First-principles data

Q: What does r²SCAN+rVV10 give for La-substituted Al$_{0.75}$Sc$_{0.25}$N in the rocksalt structure (La cation-site fraction 2.08%) (fully relaxed Al$_{35}$Sc$_{12}$LaN$_{48}$ supercell, one special quasi-random structure) (remark: this method missed its lab check)?
A: The energy referenced to the wurtzite polymorph is 218.3 meV per formula unit.

Q: What does r²SCAN + T-matrix and Boltzmann transport give for the Re$_\text{Ge}$ defect in germanium (q = -1, without phonon-carrier scattering) (remark: this method missed its lab check on dopants that give free carriers)?
A: The n$_{defect}$ for a 10% reduction in κ$_{L}$ at 300 K is 1.3e+19 per cm³ and the n$_{defect}$ for a 50% reduction in κ$_{L}$ at 300 K is 2.4e+20 per cm³.

Q: What does ωB97X-D3(BJ) give for gaseous CBr2 (name: dibromomethylene)?
A: The central atom–ligand distance d(C–Br) is 1.867 Å and the Br–C–Br angle is 110 deg.

Q: What does r²SCAN ΔSCF give for a Zr atom (bonded to 7 O at 2.02 to 2.43 Å; 3.3 Å into the amorphous ZrO2 from the electrode's outer plane) in a stack of TiN(001)/a-ZrO$_{2}$/TiN(001) (+5.2 O/nm²) (remark: atoms' shifts narrowly missed their lab check; one small model of the interface; a final state screened by an electron from the metal, up to 1 eV under the poorly screened one; the oxide's binding energies are probably too high)?
A: The Zr 3d BE shift vs. ZrF$_{4}$(g) (solid from E$_{F}$, gas from E$_{vac}$) is -8.99 eV.

Q: What does RPBE//rev-vdW-DF2 give for atomic fluorine adsorbed on ruthenium (0001) with carbon preadsorbed at 3.9 atoms/nm² (1.02 nm² of surface per periodic cell) (remark: the same calculation in rev-vdW-DF2 missed its lab check on clean surfaces; the search may have missed a lower arrangement of the layer)?
A: The E$_{ads}$ (negative if bound) is -3.44 eV and the change in E$_{ads}$ with respect to the pristine surface (positive = less strongly bound) is 0.30 eV.

Q: What does r2SCAN give for H interstitial in amorphous InGaZnO$_{4}$ (cooling rate 3 K/ps) (averaged over O sites with 2 In + 1 Ga neighbours) (remark: a learned potential made the glass; not checked against measurements)?
A: The energy relative to the average O site, charge +1 is -0.13 eV.

Task: estimate the r2SCAN result for the H$_\text{i}$–Al$_\text{Y}$ complex in cubic yttrium(III) oxide (ground-state structure at each charge state q) (remark: not checked against measurements).
Answer: Ω$_{rel}$ for q = +2 with E$_{F}$ at the valence-band maximum -5.5 Å³ and relaxation volume for q = +2, E$_{F}$ at the CBM 3.2 Å³

Task: estimate the optB88-vdW//rev-vdW-DF2 result for the dissociation of BHOCH(CH$_{2}$N(CH$_{3}$)$_{2}$)(CH$_{3}$)* into BOCH(CH$_{2}$N(CH$_{3}$)$_{2}$)(CH$_{3}$)* and H* on Ni(111) (remark: not checked against measurements).
Answer: ΔE$_{r}$ (each adsorbed species calculated separately) -0.39 eV

Task: estimate the HSE06 result for the Ta$_\text{i}$ defect in 4H-carborundum (ground-state structure at each charge state q) (remark: not checked against measurements).
Answer: ΔE^f (q = +1, E$_{F}$ = E$_{v}$, hydrostatic, ΔV/V$_{0}$ = -1.5%) 400 meV, ΔE^f (q = +1, E$_{F}$ = E$_{v}$, hydrostatic, ΔV/V$_{0}$ = +1.5%) -387 meV, formation energy at -2% (001) biaxial strain relative to the unstrained crystal, charge state +1, Fermi level at the valence band maximum 933 meV, formation enthalpy change of the defect in charge state +1 with uniaxial loading along [100] to -1% strain, preferred orientation, Fermi energy at the valence-band edge 231 meV and formation enthalpy change of the defect in charge state +1 with uniaxial loading along [100] to +1% strain, preferred orientation, Fermi energy at the valence-band edge -159 meV

Task: estimate the PBEsol result for Fe$_\text{i}$ migration in ordered Hf$_{0.5}$Zr$_{0.5}$O$_{2}$ [Pc, No. 7] (an ordered alloy, path: the lowest for long-range travel along one line, charge 0) (remark: not checked against measurements).
Answer: migration barrier 1.71 eV

Task: estimate the r²SCAN+rVV10 result for a free-standing (11-20) film of 6 cation layers cut from α (corundum, R-3c) Ga2O3 (indexed on a 5.0 × 5.0 × 13.4 Å cell, with 4 H2O taken up on each face per 39 Å² cell) (remark: not checked against measurements; some molecules are loosely bound and turn easily; sensitive to the arrangement of H).
Answer: effective coordination number (ECoN) of cation layer 1 from the higher-vacuum-level surface 5.7, effective coordination number (ECoN) of cation layer 2 from the higher-vacuum-level surface 5.7, effective coordination number (ECoN) of cation layer 3 from the higher-vacuum-level surface 5.7, effective coordination number (ECoN) of cation layer 4 from the higher-vacuum-level surface 5.7, effective coordination number (ECoN) of cation layer 5 from the higher-vacuum-level surface 5.7 and effective coordination number (ECoN) of cation layer 6 from the higher-vacuum-level surface 5.7

Q: What does r²SCAN+rVV10 give for a free-standing (001) film of 6 cation layers cut from brookite (Pbca) TiO2 (indexed on a 9.2 × 5.4 × 5.1 Å cell, bare) (remark: not checked against measurements)?
A: The mean nearest-neighbor cation–anion distance in cation layer 1 from the surface (two-face average) is 1.835 Å, the mean nearest-neighbor cation–anion distance in cation layer 2 from the surface (two-face average) is 1.915 Å and the mean nearest-neighbor cation–anion distance in cation layer 3 from the surface (two-face average) is 1.941 Å.

Q: What does r²SCAN+rVV10 give for a slab model of the orthorhombic Pca21 ZrO$_{2}$ (101) surface (free-standing, 8 cation layers) (polar c axis, 1×2 supercell, 3 F⁻ adsorbed on the positive surface and as many O replaced by F on the negative surface per 74 Å² cell) (remark: not checked against measurements)?
A: The layer-averaged cation Bader charge (cation layer 7, numbered from the positive face of the polarisation) is 2.68 e and the layer-averaged cation Bader charge (cation layer 8, numbered from the positive face of the polarisation) is 2.63 e.

Q: What does RPBE on rescaled rev-vdW-DF2 geometries give for one S atom filling a single Sc vacancy 4.9 Å beneath the Al/Sc-terminated (111) facet of Al$_{3}$Sc (off-site relaxation of S) (remark: the same calculation in rev-vdW-DF2 missed its lab check on pure metals)?
A: The incorporation energy of S in place of Sc (vs. gaseous H$_{2}$S less H$_{2}$ for S, crystalline Sc for the removed atom) is 2.77 eV.

Task: estimate the PBEsol result for Pca2₁ ZrO$_{2}$ with Gd on 3.12% and Nb on 3.12% of the cation sites (zero stress, single Zr$_{30}$GdNbO$_{64}$ SQS cell, homogeneous polarization switching with polar and spacer layers interchanged) (remark: not checked against measurements).
Answer: energy difference between the reversed and initial states at fixed dopant positions 0.2 meV per formula unit and half of the polarisation reversal 2P_s along the c-axis 54.1 μC/cm²

Q: What does transition-state theory on HSE06-D3(BJ)//r²SCAN+rVV10 give for H2 adsorbed on AlN(0001), with NH2 on three in four of the top Al atoms and NH3 on the rest, carrying the product of Ru(tmm)(CO)3 → Ru(tmm)(CO)2* + CO (1.00 nm² slab cell, gas phase at 10 Pa) (remark: not checked against measurements; the polar slab has an unscreened field; the precursor's own reaction is doubtful)?
A: The log10 θ$_{mol}$,eq (fractional, non-reactive) at 250 °C is -7.0.

Q: What does ωB97X-D3(BJ) give for gaseous Zr(NH2)3(NMe2) (name: triamido(dimethylamido)zirconium)?
A: The net Hirshfeld charge on the Zr atom is 0.73 e, the q$_{Hirshfeld}$ per amido ligand is -0.20 e and the Hirshfeld charge on the NMe2 ligand is -0.13 e.

Q: What does r²SCAN with semicore states give for an O atom (bonded to 1 In and 2 Ga at 1.83 to 2.07 Å) in amorphous 3:1:1 indium-gallium-zinc oxide (defect-free, melt-quenched sample 3) (remark: such values missed their lab check; a learned potential made the glass)?
A: The ¹⁷O quadrupolar coupling constant C_Q is 4.71 MHz.

Q: What does r²SCAN+rVV10 give for H2O adsorbed on fluorinated monoclinic HfO2(-111), with 18.3 F per nm² (coverage 0.76 per nm², intact) (remark: the surface is metastable, as it has a lower form; a bond of the surface opens)?
A: The length of the shortest adsorbate-to-surface O-Hf bond is 2.27 Å, the shortest hydrogen bond donated by the adsorbate's O-H group, H···F distance is 1.68 Å and the largest change in oxygen-hydrogen bond length on adsorption is 0.019 Å.

Task: estimate the r²SCAN + Landauer transport result for Si substituting for Ni at the Σ7 (321)[-111] symmetric tilt grain boundary in CsCl-type NiAl (3.26 solute atoms per nm²) (remark: this method missed its lab check on pure metals' clean boundaries; the solute changed the boundary's structure; may not be converged).
Answer: solute-induced increase in specific grain boundary resistance 0.205 fΩ m², RA product 0.944 fΩ m², mean electron reflection probability 49.7 % and Landauer–Büttiker conductance per unit area 0.5262 ×10¹⁵ S/m²

Task: estimate the scalar-relativistic r²SCAN result for the Al + Ru system (two neutral atoms in free space) (lowest electronic state located, positive if the negative end points away from Ru).
Answer: permanent dipole moment (PDM) at R = 1.1 Å 2.26 D, permanent dipole moment (PDM) at R = 1.2 Å 1.79 D, permanent dipole moment (PDM) at R = 1.3 Å 1.13 D, permanent dipole moment (PDM) at R = 1.4 Å 1.15 D, permanent dipole moment (PDM) at R = 1.5 Å 0.65 D and permanent dipole moment (PDM) at R = 1.6 Å 0.49 D

Q: What does PBEsol + harmonic transition-state theory on rescaled r²SCAN geometries and vibrations give for H migration by the interstitial mechanism in ZrSi2 [Cmcm] (no tunneling, in the fastest direction, along [100], under 1 bar of H2, as if the solution stayed dilute and no compound formed) (remark: not checked against measurements)?
A: The log₁₀ of the permeability Φ (atoms m⁻¹ s⁻¹) at 100 °C is 4.1, the log₁₀ of the permeability Φ (atoms m⁻¹ s⁻¹) at 400 °C is 10.9 and the log₁₀ of the permeability Φ (atoms m⁻¹ s⁻¹) at 800 °C is 14.1.

Task: estimate the PBEsol on HSE06 geometries result for an O vacancy (charge +2; 3.8 Å into the amorphous SiO2 from the interface at the C face (000-1) of 4H-SiC; nearest its centre are O at 2.3 Å, Si at 2.6 Å and O at 2.8 Å) in a stack of SiO2 on the polar faces of 4H-SiC (remark: atoms' shifts narrowly missed their lab check; one small model of the interface; atoms move off their sites).
Answer: initial-state O 1s BE shift due to the defect for the atom with the highest of 3 distinct values 3.0 Å from its center 1.59 eV, initial-state shift in the 1s binding energy of one oxygen atom caused by the defect centered 3.2 Å away 1.22 eV, initial-state shift in the 2p binding energy of one silicon atom caused by the defect centered 3.2 Å away 1.88 eV, initial-state shift in the 1s binding energy of one oxygen atom caused by the defect centered 3.3 Å away 0.71 eV, initial-state shift in the 1s binding energy of one oxygen atom caused by the defect centered 3.4 Å away 0.74 eV and initial-state shift in the 1s binding energy of one oxygen atom caused by the defect centered 3.5 Å away 1.44 eV

Task: estimate the rev-vdW-DF2 result for SiBrI$_{2}$(ads) on Si-terminated WSi$_{2}$(112), tetragonal phase (remark: this method missed its lab check).
Answer: formation energy relative to HBr(g), SiH$_{4}$(g), HI(g) and H$_{2}$(g) -3.65 eV

Q: What does r2SCAN give for diffusion of Re along the fcc Ir Σ5 (210)[001] symmetric tilt GB (remark: this method missed its lab check; not relaxed in its magnetic state)?
A: The segregation energy, E$_{seg}$, with respect to the most stable bulk site in Ir (negative for attraction) is -0.07 eV.

Task: estimate the ωB97M-V//ωB97X-D3(BJ) result for dissociative ionization of gas-phase HCO by electron impact to give CO⁺ + H + 2e⁻ (remark: not checked against measurements).
Answer: thermodynamic energy threshold E$_{thr}$ at 0 K 14.83 eV

Q: What does r²SCAN-D4//ωB97X-D3(BJ) give for the gas-phase dissociative ionization e⁻ + HfCl4(SMe2) → HfCl3(SMe2)⁺ + Cl + 2 e⁻ (remark: not checked against measurements)?
A: The thermodynamic energy threshold E$_{thr}$ at 0 K is 10.84 eV.

Task: estimate the PBEsol result for Ge-doped polar orthorhombic Hf$_{0.5}$Zr$_{0.5}$O$_{2}$ (Pca2₁) with Ge on 6.25% of cation sites (0% biaxial strain relative to the polar phase's (001) plane, lowest-energy orientation for this phase, one Hf$_{15}$Zr$_{15}$Ge$_{2}$O$_{64}$ SQS cell) (remark: not checked against measurements).
Answer: ΔE vs. polar Pca21 film 0.0 meV per formula unit

Task: estimate the transition-state theory on PBEsol with r²SCAN+rVV10's prefactor result for a single Ru adatom on two layers of pseudomorphic Pd on Mo(110) (remark: not checked against measurements; the adatom is metastable, as it's lower once it enters or rearranges the surface; the adatom is partly embedded, or the surface buckles under it; probably depends on the cell's size; the added element's arrangement is assumed).
Answer: adatom hop rate per path along the easy diffusion direction at 25 °C 0.048 s⁻¹, adatom hop rate per path along the easy diffusion direction at 100 °C 29 s⁻¹, adatom hop rate per path along the easy diffusion direction at 250 °C 43000 s⁻¹ and adatom hop rate per path along the easy diffusion direction at 400 °C 2.5e+06 s⁻¹

Task: estimate the binary-encounter-Bethe (BEB) theory on Hartree-Fock orbitals with an ωB97M-V threshold result for gaseous Si(NMe2)3(OH) (name: tris(dimethylamino)(hydroxy)silane) (remark: not checked against measurements).
Answer: maximum total electron-impact ionization cross section 27.2 Å² and electron energy at which the ionization cross section peaks 78 eV

Q: What does ωB97X-D3(BJ) give for the transition state of the gas-phase silylation TiCpCl3 + SiH4 → Ti(SiH3)Cl3 + CpH (singlet path)?
A: The imaginary-mode wavenumber (magnitude) is 1075 cm-1, the Ti···H separation in the additional bonding contact between the reactants is 1.84 Å, the Mayer bond order (MBO) of the additional Ti–H bond linking the reactants is 0.28 and the Hirshfeld charge of the first reactant fragment is 0.01 e.

Q: What does HSE06-D3(BJ)//r²SCAN+rVV10 give for the reaction CH3* + H* → CH4(g) (recombinative desorption) at the two atoms of one dimer (Si-CH3 and Ge-H) on 2×1-reconstructed Si(001) with all other surface sites terminated by Cl (calculated in a cell of 2.36 square nanometers) (remark: r2SCAN+rVV10 missed its lab check on barriers; a higher saddle may lie on the way; other bonds change too; the surface rearranged as it relaxed)?
A: The barrier height ΔE‡ is 2.44 eV and the reverse barrier from the adsorbed products is 1.02 eV.